monoclinic Ba2 Cr1 O4 (P21/c, #14); r²SCAN+U; hole effective mass along the a axis: 4.1 m_e; hole effective mass along [010]: 6.6 m_e; m_h* (⊥ ab plane): 10 m_e